First-principles data

r2SCAN gives IrAuF6 (space group P-1, no. 2) a bulk elastic modulus of 29 GPa.

HSE06 predicts that PbLi2TeO6 (space group Pnn2, no. 34) has a calculated VBM–CBM gap of 3.08 eV.

r²SCAN+rVV10 predicts that CuPdCe2Sb4 (space group P-4m2, no. 115) has a Cu quadrupolar coupling magnitude of 4.34 MHz and a highest zero-field quadrupole resonance frequency of the Cu nuclei of 2.17 MHz.

r2SCAN predicts that Cu2Au5Si (space group Cmcm) has a worst-axis ρ_0λ of 17.2 ×10⁻¹⁶ Ω m².

r2SCAN predicts that MnW5V6 (space group Immm, no. 71) has a shear modulus of 89.0 GPa, an elastic modulus (E) of 235 GPa, a Poisson ratio of 0.32, a ρ_calc of 12.5 g/cm^3, an incompressibility K of 218 GPa and a universal elastic anisotropy index of 0.31.

r2SCAN gives In8MgCa2 (space group P4/mmm, no. 123) a ratio of absorption cross-section to particle volume for a small sphere suspended in water at wavelengths of 400 to 700 nm of 11 μm²/μm³ and a ratio of absorption cross-section to particle volume for a small sphere suspended in water at wavelengths of 700 to 1350 nm of 2.0 μm²/μm³.

r2SCAN predicts that CuIrS2 (space group P21/m) has a volume per atom of 18.3 Å^3/atom.

r2SCAN predicts that Pd14NiTe (space group Amm2, no. 38) has a DOS at E_F with SOC of 1.23 per eV per atom.

r²SCAN+U predicts that RbSrTiF6 (space group Imma) has a hole effective mass along the a axis of 31 m0.

r2SCAN predicts that Lu2Ba3O5Te (space group P4/mmm, no. 123) has an E_above_hull of 0.0 meV/atom, a cohesive energy of the solid of 6.03 eV/atom, a ρ_calc of 7.18 g/cm^3 and a ΔH_f (incl. SOC) of -3.183 eV/atom.

r²SCAN+rVV10 predicts that TaTi2Te6 (space group C2/m, no. 12) has a partial DOS of Ti 3d states at E_F per eV and Ti atom of 1.11, a partial DOS of Ta 5d states at E_F per eV and Ta atom of 1.04, a partial DOS of Te 5s states at E_F per eV and Te atom of 0.009 and a partial DOS of Te 5p states at E_F per eV and Te atom of 0.16.

r2SCAN predicts that CaNi3B2 (space group P6/mmm) has a shear modulus of 89.0 GPa, an elastic modulus (E) of 229 GPa, a Poisson ratio of 0.29, a ρ_calc of 6.03 g/cm^3, an incompressibility K of 180 GPa and a universal elastic anisotropy index of 0.31.

r2SCAN gives In4Cu2La3 (space group C2/m, no. 12) an average Bader charge of La of 1.38 e, an average Bader charge of Cu of -0.68 e and an average Bader charge of In of -0.70 e.

r2SCAN predicts that AlSrSi (space group P6_3/mmc, no. 194) has a bare Drude plasma energy of 3.77 eV, a minimum Drude plasma frequency over polarization directions of 2.99 eV, a lowest plasmon excitation energy of 12.65 eV, a solar absorptivity of the opaque material of 59 %, a luminous transmittance T_lum for a 10 nm thin film of 42 % and a hyperbolic window width of 0.08 eV.

r2SCAN gives SnGaHf4N2 (space group P-6m2, no. 187) a shear modulus of 97.3 GPa, an elastic modulus (E) of 244 GPa, a Poisson ratio of 0.26, a ρ_calc of 12.1 g/cm^3, an incompressibility K of 166 GPa and a universal elastic anisotropy index of 0.12.

r²SCAN+rVV10 shifted to the HSE06 gap predicts that C2H10GaN (space group C2/c) has an energy at which direct absorption first reaches 1 per micrometre of 6.51 eV, a calculated absorption onset relative to the band gap of 0.08 eV, an energy at which direct absorption first reaches 10 per micrometre of 6.80 eV, a direct contribution to the absorption coefficient at 589 nm of 0.00 per μm and an ideal solar cell efficiency for a 0.5 μm thick absorber with direct absorption only of 0.0 %.

r2SCAN gives Sr3Pd8In (space group R3m) a closest Pd–Pd contact distance of 2.71 Å, a nearest-neighbour Sr–Pd distance of 3.12 Å and a nearest-neighbour Pd–In distance of 3.13 Å.

r²SCAN shifted to the HSE06 gap gives CeRb2Te3O12 (space group R-3m, no. 166) a n_∞ of 1.83, a high-frequency dielectric constant of 3.35, a RI at 589 nm of 1.88, a long-wavelength refractive-index anisotropy of 0.049, a 589 nm birefringence of 0.057 and a reciprocal dispersive power of 25.

r2SCAN gives NiCo2V (space group R-3m, no. 166) a formation enthalpy of -0.11 eV/atom.

r2SCAN predicts that UCoSn (space group P-62m) has an imaginary part of the interband dielectric function at 3 eV of 16 and an imaginary part of the interband dielectric function at 5 eV of 10.

r²SCAN+rVV10 predicts that TeSe3O (space group P1) has an elastic stiffness constant C24 of 1.6 GPa, an elastic stiffness constant C25 of 1.1 GPa, an elastic stiffness constant C26 of 0.4 GPa, an elastic stiffness constant C34 of -0.8 GPa, an elastic stiffness constant C35 of 1.6 GPa and an elastic stiffness constant C36 of -0.7 GPa.

r2SCAN predicts that Pd6Au5Al (space group Cmmm) has an electric field gradient V_zz at Al of -0.62 ×10²¹ V/m², an electric field gradient asymmetry η at the aluminum nucleus of 0.05, an Al quadrupolar coupling magnitude of 2.21 MHz and a highest zero-field quadrupole resonance frequency of the Al nuclei of 0.662 MHz.

r2SCAN predicts that antimony-121 Mössbauer spectra of PtZrSb (space group Pnma, no. 62) has an antimony isomer shift referenced to InSb of 2.27 mm/s, a Sb quadrupole interaction eQV_zz of -4.78 mm/s, an electric field gradient V_zz at Sb of 10.9 ×10²¹ V/m² and an electric field gradient asymmetry η at the antimony nucleus of 0.26.

r²SCAN+rVV10 gives Cd4Te3S (space group Pmm2, no. 25) a hole effective mass along the a axis of 0.18 m0 and a m_h* (∥ c) of 0.86 m0.